{"compound": "cleavage of the Ge–Ge bond in Ge(GeH3)3-GeH3 (Ge cluster model) by F⁻ in aqueous solution", "system": "3 further explicit waters, etchant at 1 mol/L, direct path with no adduct", "method": "ωB97M-V/SMD//B3LYP-D4", "remark": "this method missed its lab check; in ωB97M-V/SMD it lies below a neighboring minimum, so is no barrier from that side", "free energy ΔG at 25 °C of the first activated complex, in which Ge-F forms as Ge-Ge breaks, taking the separated reactants as zero [kJ mol⁻¹]": 143.9}
{"compound": "aqueous SiH2(OH)-GeH3 + F⁻ reaction (Si–Ge cleavage, SiGe cluster model)", "system": "3 further explicit waters, etchant at 1 mol/L, associative path", "method": "LC-ωPBE-D3(BJ)/SMD//B3LYP-D4", "remark": "this method missed its lab check; no saddle was found, so a constrained structure stands in for it", "ΔG‡(TS1) vs. separated reactants (Si–F formation, 25 °C) [kJ mol⁻¹]": 49.6}
{"compound": "Ge–Si bond oxidation in Ge(SiH3)F2-SiH3 (SiGe model cluster) by aqueous HO2⁻", "system": "3 further explicit waters, etchant at 1 mol/L, multistep oxidation", "method": "ωB97M-V/SMD//B3LYP-D4", "remark": "this method missed its lab check; no saddle was found, so a constrained structure stands in for it", "ΔG‡(TS1) vs. separated reactants (Ge–O formation, 25 °C) [kJ mol⁻¹]": 18.5}
{"compound": "P-O acid hydrolysis in PO(OH)2-OSi(OH)3 (cluster model of PSG, etchant: H3O⁺, solvent: water)", "system": "3 further explicit waters, etchant at 1 mol/L, associative path", "method": "ωB97M-V/SMD//B3LYP-D4", "remark": "this method missed its lab check; in ωB97M-V/SMD it lies below a neighboring minimum, so is no barrier from that side; probably too high, as the hydronium must stay beside the bond", "activation free energy ΔG‡ from the isolated reactants to TS1 at 25 °C (H transfer with formation of the P-O bond) [kJ mol⁻¹]": 105.5}
{"compound": "aqueous oxidation of the Si-C bond of SiF3-CH3 (a cluster model of a low-k organosilicate) by HO2⁻", "system": "3 further explicit waters, etchant at 1 mol/L, multistep oxidation", "method": "DLPNO-CCSD(T)/CBS//B3LYP-D4 plus ωB97M-V/SMD solvation", "remark": "this method missed its lab check; no saddle was found, so a constrained structure stands in for it; in ωB97M-V/SMD it lies below a neighboring minimum, so is no barrier from that side; a structure keeps a stray imaginary mode", "ΔG‡(TS1) vs. separated reactants (Si–O formation, 25 °C) [kJ mol⁻¹]": 20.7}
{"compound": "OH⁻-mediated Ge–O cleavage of GeF3-OSiH3, a cluster model of oxidized SiGe, in aqueous solution", "system": "3 further explicit waters, etchant at 1 mol/L, associative path", "method": "ωB97M-V/SMD//B3LYP-D4", "remark": "this method missed its lab check; no saddle was found, so a constrained structure stands in for it; in ωB97M-V/SMD it lies below a neighboring minimum, so is no barrier from that side", "activation free energy ΔG‡ from the isolated reactants to TS1 at 25 °C (H transfer with formation of the Ge-O bond) [kJ mol⁻¹]": 34.7}
{"compound": "the aqueous cleavage of the Ge-H bond of Ge(GeH3)F2-H (a cluster model of germanium) by F⁻", "system": "3 further explicit waters, etchant at 1 mol/L, associative path", "method": "PBE0-D3(BJ)/SMD//B3LYP-D4", "remark": "this method missed its lab check; no saddle was found, so a constrained structure stands in for it; in ωB97M-V/SMD it lies below a neighboring minimum, so is no barrier from that side", "ΔG‡(TS1) vs. separated reactants (Ge–F formation, 25 °C) [kJ mol⁻¹]": 34.7}
{"compound": "H2O2-mediated Si–Si oxidation in water at the Si(OH)F-Si edge unit of a Si(100) cluster model (ten-atom Si cage, dangling bonds saturated with hydrogen)", "system": "3 further explicit waters, etchant at 1 mol/L, multistep oxidation", "method": "ωB97M-V/C-PCM//B3LYP-D4", "remark": "this method missed its lab check; in ωB97M-V/SMD it lies below a neighboring minimum, so is no barrier from that side", "activation free energy ΔG‡ from the isolated reactants to TS1 at 25 °C (H transfer with formation of the Si-O bond) [kJ mol⁻¹]": 45.7}
{"compound": "the aqueous cleavage of the Si-Br bond of SiH2(SiH3)-Br (a cluster model of silicon after a halogen's etch) by acid hydrolysis with H3O⁺", "system": "3 further explicit waters, etchant at 1 mol/L, associative path", "method": "r2SCAN-D4/SMD//B3LYP-D4", "remark": "this method missed its lab check; no saddle was found, so a constrained structure stands in for it; probably too high, as the hydronium must stay beside the bond", "ΔG‡(TS1) vs. separated reactants (Si–O formation, 25 °C) [kJ mol⁻¹]": 55.0}
{"compound": "neutral aqueous hydrolysis of SiH(SiH3)2-H (a molecular model of silicon) at the Si–H bond", "system": "3 further explicit waters, in pure water, associative path", "method": "DLPNO-CCSD(T)/CBS//B3LYP-D4 plus ωB97M-V/SMD solvation", "remark": "this method missed its lab check; in ωB97M-V/SMD it lies below a neighboring minimum, so is no barrier from that side", "ΔG(separated reactants → TS1) for Si-O formation with 2 H transfers at 25 °C [kJ mol⁻¹]": 139.8}
{"compound": "aqueous cleavage of the Hf-O bond of Hf(OH)3-OAl(OH)2(H2O) (a cluster model of doped or mixed HfO2) by H3PO4", "system": "3 further explicit waters, etchant at 1 mol/L, a path on which the metal first binds the new group", "method": "r2SCAN-D4/SMD//B3LYP-D4", "remark": "this method missed its lab check; no saddle was found, so a constrained structure stands in for it; in ωB97M-V/SMD it lies below a neighboring minimum, so is no barrier from that side; includes the metal's uptake of water; the metal may hold too few waters; forms with a further bridge, which can be much lower, were left out", "ΔG‡(TS1) vs. separated reactants (Hf–O formation, 25 °C) [kJ mol⁻¹]": -48.5}
{"compound": "reaction of HF(aq) with the low-k SiOCH model cluster Si(CH3)3-OSiH3 that cleaves the Si–O bond", "system": "3 further explicit waters, etchant at 1 mol/L, associative path", "method": "DLPNO-CCSD(T)/CBS//B3LYP-D4 plus ωB97M-V/SMD solvation", "remark": "this method missed its lab check; in ωB97M-V/SMD it lies below a neighboring minimum, so is no barrier from that side", "ΔG(separated reactants → TS1) for Si-F formation with 2 H transfers at 25 °C [kJ mol⁻¹]": 120.6, "ΔG‡ of TS2 (Si–O scission with 2 H transfers, 25 °C) measured from the separated reactants [kJ mol⁻¹]": 117.6}
{"compound": "the aqueous cleavage of the Si-O bond of Si(OSiH3)2(CH3)-OSiH3 (a cluster model of a low-k organosilicate) by water (helped by H2SO4)", "system": "3 further explicit waters, etchant at 1 mol/L, its parts already together, associative path", "method": "r2SCAN-D4/SMD//B3LYP-D4", "remark": "this method missed its lab check; in ωB97M-V/SMD it lies below a neighboring minimum, so is no barrier from that side", "ΔG(separated reactants → TS1) for Si-O formation with 2 H transfers at 25 °C [kJ mol⁻¹]": 81.3}
{"compound": "Ge–Si bond cleavage in Ge(GeH3)(SiH3)(OH)-SiH3 (a cluster model of SiGe) by HF2⁻ in aqueous solution", "system": "3 further explicit waters, etchant at 1 mol/L, direct path with no adduct", "method": "ωB97M-V/SMD//B3LYP-D4", "remark": "this method missed its lab check; no saddle was found, so a constrained structure stands in for it", "TS1 Gibbs energy minus the sum of the isolated reactant Gibbs energies (Ge-F formation, Ge-Si scission, T = 25 °C) [kJ mol⁻¹]": 142.7}
{"compound": "neutral hydrolysis of the Si–C bond of the SiC or SiCO model cluster Si(OH)2F-CH2SiH3 in water", "system": "3 further explicit waters, in pure water, associative path", "method": "r2SCAN-D4/SMD//B3LYP-D4", "remark": "this method missed its lab check; in ωB97M-V/SMD it lies below a neighboring minimum, so is no barrier from that side", "ΔG(separated reactants → TS1) for Si-O formation with 3 H transfers at 25 °C [kJ mol⁻¹]": 65.6}
{"compound": "the aqueous cleavage of the Si-F bond of Si(SiH3)3-F (a cluster model of silicon after a halogen's etch) by OH⁻", "system": "2 further explicit waters, etchant at 1 mol/L, associative path", "method": "r2SCAN-D4/SMD//B3LYP-D4", "remark": "this method missed its lab check; no saddle was found, so a constrained structure stands in for it; in ωB97M-V/SMD it lies below a neighboring minimum, so is no barrier from that side", "activation free energy ΔG‡ from the isolated reactants to TS1 at 25 °C (H transfer with formation of the Si-O bond) [kJ mol⁻¹]": 33.0}
{"compound": "the aqueous oxidation of the Ge-Ge bond of Ge(GeH3)2F-GeH3 (a cluster model of germanium) by HO2⁻", "system": "3 further explicit waters, etchant at 1 mol/L, multistep oxidation", "method": "PBE0-D3(BJ)/SMD//B3LYP-D4", "remark": "this method missed its lab check; no saddle was found, so a constrained structure stands in for it; in ωB97M-V/SMD it lies below a neighboring minimum, so is no barrier from that side", "ΔG‡(TS1) vs. separated reactants (Ge–O formation, 25 °C) [kJ mol⁻¹]": 20.6}
{"compound": "the aqueous cleavage of the Ge-Si bond of Ge(OH)2F-SiH3 (a cluster model of SiGe) by F⁻", "system": "3 further explicit waters, etchant at 1 mol/L, associative path", "method": "LC-ωPBE-D3(BJ)/SMD//B3LYP-D4", "remark": "this method missed its lab check; in ωB97M-V/SMD it lies below a neighboring minimum, so is no barrier from that side", "ΔG‡(TS1) vs. separated reactants (Ge–F formation, 25 °C) [kJ mol⁻¹]": 17.1, "ΔG(TS3, H transfer) vs. separated reactants at 25 °C [kJ mol⁻¹]": 163.6}
{"compound": "Ge-Ge bond-breaking attack of HF2⁻(aq) on the GeH2F-GeH3 cluster model of germanium", "system": "3 further explicit waters, etchant at 1 mol/L, associative path", "method": "ωB97M-V/C-PCM//B3LYP-D4", "remark": "this method missed its lab check; no saddle was found, so a constrained structure stands in for it", "ΔG‡(TS1) vs. separated reactants (Ge–F formation, 25 °C) [kJ mol⁻¹]": 40.6}
{"compound": "Si-Si bond oxidation by H2O2 in water (silicon cluster model SiH(SiH3)F-SiH3)", "system": "3 further explicit waters, etchant at 1 mol/L, multistep oxidation", "method": "PBE0-D3(BJ)/SMD//B3LYP-D4", "remark": "this method missed its lab check; in ωB97M-V/SMD it lies below a neighboring minimum, so is no barrier from that side", "activation free energy ΔG‡ from the isolated reactants to TS1 at 25 °C (H transfer with formation of the Si-O bond) [kJ mol⁻¹]": 37.8}
{"compound": "aqueous GeH(GeH3)2-SiH3 + F⁻ reaction (Ge–Si cleavage, SiGe cluster model)", "system": "3 further explicit waters, etchant at 1 mol/L, direct path with no adduct", "method": "PBE0-D3(BJ)/SMD//B3LYP-D4", "remark": "this method missed its lab check; no saddle was found, so a constrained structure stands in for it", "TS1 Gibbs energy minus the sum of the isolated reactant Gibbs energies (Ge-F formation, Ge-Si scission, T = 25 °C) [kJ mol⁻¹]": 178.6, "Gibbs energy of the Ge–O bond-forming transition state (TS2) at 25 °C measured from the reactants at infinite separation [kJ mol⁻¹]": 181.1}
{"compound": "oxidation of Ge(OH)2F–SiH3 (SiGe model cluster) at the Ge–Si bond by CH3COOOH(aq)", "system": "3 further explicit waters, etchant at 1 mol/L, multistep oxidation", "method": "PBE0-D3(BJ)/SMD//B3LYP-D4", "remark": "this method missed its lab check; in ωB97M-V/SMD it lies below a neighboring minimum, so is no barrier from that side", "activation free energy ΔG‡ from the isolated reactants to TS1 at 25 °C (H transfer with formation of the Ge-O bond) [kJ mol⁻¹]": 34.0}
{"compound": "B-O bond-breaking reaction of water with the borosilicate glass model BF2-OSi(OH)3 in aqueous solution (aided by H3PO4)", "system": "3 further explicit waters, etchant at 1 mol/L, associative path", "method": "r2SCAN-D4/SMD//B3LYP-D4", "remark": "this method missed its lab check; no saddle was found, so a constrained structure stands in for it; in ωB97M-V/SMD it lies below a neighboring minimum, so is no barrier from that side", "ΔG‡(TS1) vs. separated reactants (B–O formation, 25 °C) [kJ mol⁻¹]": 4.5}
{"compound": "Nb–O bond cleavage in NbO(OH)2-ONbO(OH)2 (a cluster model of Nb2O5) by HF2⁻ in aqueous solution", "system": "3 further explicit waters, etchant at 1 mol/L, a path on which the metal first binds the new group", "method": "PBE0-D3(BJ)/SMD//B3LYP-D4", "remark": "this method missed its lab check; in ωB97M-V/SMD it lies below a neighboring minimum, so is no barrier from that side; includes the metal's uptake of water; the metal may hold too few waters; forms with a further bridge, which can be much lower, were left out", "activation free energy ΔG‡ from the isolated reactants to TS1 at 25 °C (H transfer with formation of the Nb-F bond) [kJ mol⁻¹]": -0.1}
{"compound": "aqueous GeCl3-OGeH3 + F⁻ reaction (Ge–O cleavage, GeO2 cluster model)", "system": "3 further explicit waters, etchant at 1 mol/L, associative path", "method": "PBE0-D3(BJ)/SMD//B3LYP-D4", "remark": "this method missed its lab check; in ωB97M-V/SMD it lies below a neighboring minimum, so is no barrier from that side", "ΔG‡(TS1) vs. separated reactants (Ge–F formation, 25 °C) [kJ mol⁻¹]": 45.9}
{"compound": "the aqueous cleavage of the Si-F bond of Si(OSiH3)3-F (a cluster model of fluorinated SiO2) by OH⁻", "system": "3 further explicit waters, etchant at 1 mol/L, associative path", "method": "PBE0-D3(BJ)/SMD//B3LYP-D4", "remark": "this method missed its lab check; no saddle was found, so a constrained structure stands in for it", "ΔG‡(TS1) vs. separated reactants (Si–O formation, 25 °C) [kJ mol⁻¹]": 47.6}
{"compound": "Nb–N bond scission by HF(aq) in the NbO(OH)2-NHNbO(OH)2 cluster model of an oxidized Nb nitride surface", "system": "3 further explicit waters, etchant at 1 mol/L, a path on which the metal first binds the new group", "method": "ωB97M-V/C-PCM//B3LYP-D4", "remark": "this method missed its lab check; in ωB97M-V/SMD it lies below a neighboring minimum, so is no barrier from that side; the vibrations don't confirm a saddle; includes the metal's uptake of water; the metal may hold too few waters; forms with a further bridge, which can be much lower, were left out", "activation free energy ΔG‡ from the isolated reactants to TS1 at 25 °C (H transfer with formation of the Nb-F bond) [kJ mol⁻¹]": -46.1}
{"compound": "aqueous cleavage of the Ga-N bond of Ga(OH)2(H2O)-NHGa(OH)2(H2O) (a cluster model of GaN) by oxalic acid", "system": "3 further explicit waters, etchant at 1 mol/L, a path on which the metal first binds the new group", "method": "LC-ωPBE-D3(BJ)/SMD//B3LYP-D4", "remark": "this method missed its lab check; in ωB97M-V/SMD it lies below a neighboring minimum, so is no barrier from that side; the vibrations don't confirm a saddle; includes the metal's uptake of water; the metal may hold too few waters; forms with a further bridge, which can be much lower, were left out", "ΔG‡(TS1) vs. separated reactants (Ga–O formation, 25 °C) [kJ mol⁻¹]": -7.7}
{"compound": "aqueous oxidation of the Si-Si bond of SiF-Si at a corner of a ten-atom cage cut from silicon and capped with H, as on a (111) face (a cluster model of silicon) by peracetic acid", "system": "3 further explicit waters, etchant at 1 mol/L, multistep oxidation", "method": "ωB97M-V/C-PCM//B3LYP-D4", "remark": "this method missed its lab check; in ωB97M-V/SMD it lies below a neighboring minimum, so is no barrier from that side", "activation free energy ΔG‡ from the isolated reactants to TS1 at 25 °C (H transfer with formation of the Si-O bond) [kJ mol⁻¹]": 79.9}
{"compound": "aqueous SiH(SiH3)2–F + H3O⁺ acid hydrolysis reaction (Si–F cleavage, cluster model of Si following a halogen etch)", "system": "3 further explicit waters, etchant at 1 mol/L, associative path", "method": "PBE0-D3(BJ)/SMD//B3LYP-D4", "remark": "this method missed its lab check; no saddle was found, so a constrained structure stands in for it; probably too high, as the hydronium must stay beside the bond", "ΔG‡(TS1) vs. separated reactants (Si–O formation, 25 °C) [kJ mol⁻¹]": 73.6}
{"compound": "the aqueous cleavage of the Si-O bond of Si(OH)F2-OSiH3 (a cluster model of SiO2) by acetic acid", "system": "3 further explicit waters, etchant at 1 mol/L, associative path", "method": "r2SCAN-D4/SMD//B3LYP-D4", "remark": "this method missed its lab check; in ωB97M-V/SMD it lies below a neighboring minimum, so is no barrier from that side", "ΔG‡(TS1) vs. separated reactants (Si–O formation, 25 °C) [kJ mol⁻¹]": 31.2}
{"compound": "aqueous-phase rupture of the Si–O linkage by the HF2⁻ ion in a silylated oxide or low-permittivity film modeled as the cluster Si(CH3)3-OSi(OH)3", "system": "3 further explicit waters, etchant at 1 mol/L, associative path", "method": "PBE0-D3(BJ)/SMD//B3LYP-D4", "remark": "this method missed its lab check; in ωB97M-V/SMD it lies below a neighboring minimum, so is no barrier from that side", "ΔG(separated reactants → TS1) for Si-F formation with 2 H transfers at 25 °C [kJ mol⁻¹]": 91.0, "Gibbs free energy of TS2 (Si–O bond cleavage with H transfer) relative to the separated reactants at 25 °C [kJ mol⁻¹]": 80.5}